Compound; Symmetry; Method; Result
trigonal Ba₂BiSn₆; P3̄m1; r2SCAN meta-GGA; "plasma energy ħω_p 4.17 eV; √⟨v_F²⟩ 7.07 ×10⁵ m/s; figure of merit ρ0λ 21.3 ×10⁻¹⁶ Ω m²; min. plasma freq. 3.16 eV; maximum plasma frequency 4.59 eV; best-axis ρλ 18.0 ×10⁻¹⁶ Ω m²"
CsBiFeCl6; C2; r2SCAN+U+rVV10; "Fe–Cl nearest-neighbor distance 2.49 Å; Bi–Cl nearest-neighbor distance 2.70 Å; Cs–Cl nearest-neighbor distance 3.43 Å"
WAl2; P6422; r2SCAN meta-GGA; "principal component of the electric field gradient at the tungsten site -1.47 ×10²¹ V/m²; electric field gradient asymmetry η at the tungsten nucleus 0.08; principal component of the electric field gradient at the aluminum site -2.32 ×10²¹ V/m²; electric field gradient asymmetry η at the aluminum nucleus 0.07; magnitude of CQ(Al) 8.22 MHz; frequency of the uppermost Al NQR line 2.46 MHz"
rhombohedral BrSrTeTl; R3m; HSE06 hybrid DFT; calculated band gap 2.71 eV
tetragonal Fe₃TiV₂; P4/mmm; r2SCAN meta-GGA; "interband contribution to ε2 at 3 eV 22; interband contribution to ε2 at 5 eV 9.1"
Mg5Pt2Bi2; Cmce; r2SCAN meta-GGA; "unscreened Drude plasma energy 3.24 eV; unscreened plasma energy (minimum over polarisation directions) 3.08 eV; lowest bulk plasmon energy 12.43 eV; localized surface plasmon resonance quality factor −ε1/ε2 at 633 nm 0.27; fraction of incident sunlight absorbed by an opaque specimen 33 %; T_lum (film thickness 10 nm) 16 %"
monoclinic K₂Li₂PaS₄; C2/m; r2SCAN meta-GGA; me* 6.60 m0
tetragonal LaSeSn; I4/mmm; r2SCAN+rVV10; "small-sphere absorption in water over the 400–700 nm range 19 μm²/μm³; small-sphere absorption in water over the 700–1350 nm range 7.0 μm²/μm³"
hexagonal CoRhTa; P6₃/mmc; r2SCAN meta-GGA; "principal component of the electric field gradient at the tantalum site 12.1 ×10²¹ V/m²; electric field gradient asymmetry η at the tantalum nucleus 0.00; magnitude of CQ(Ta) 926 MHz; frequency of the uppermost Ta NQR line 198 MHz; principal component of the electric field gradient at the cobalt site 6.61 ×10²¹ V/m²; electric field gradient asymmetry η at the cobalt nucleus 0.00"
CoIn3; P42/mnm; r2SCAN meta-GGA; "reflectivity at 450 nm 61 %; reflectivity at 550 nm 54 %; reflectivity at 633 nm 50 %; reflectivity at 650 nm 50 %"
monoclinic C₄H₈N₄; P2₁/c; r2SCAN+rVV10; "average net Bader charge per C atom 0.52 e; average net Bader charge per H atom 0.16 e; average net Bader charge per N atom -0.84 e"
trigonal BaMgMo₂O₈; P3̄m1; r2SCAN shifted to the HSE06 gap; "photon energy hν at the 1 per micron onset of direct absorption 5.89 eV; calculated optical absorption onset relative to Eg 0.19 eV; photon energy hν at the 10 per micron onset of direct absorption 5.94 eV; linear absorption coefficient (direct transitions, 589 nm) 0.00 per μm; ideal PCE at 0.5 μm absorber thickness (direct transitions only) 0.0 %"
tetragonal CaGe₂PdPt; I4̄m2; r2SCAN meta-GGA; total DOS at the Fermi energy calculated with SOC 0.50 per eV per atom
WCrP; Pnma; r2SCAN meta-GGA; net magnetic moment μ 0.00 Bohr magnetons per atom
triclinic F₁₂OsTl₆; P1̄; r2SCAN meta-GGA; net magnetic moment μ 0.11 Bohr magnetons per atom
SrPd12B6; R-3m; r2SCAN meta-GGA; "ε1 at 633 nm -3.0; optical dielectric constant (imaginary part, 633 nm) 16"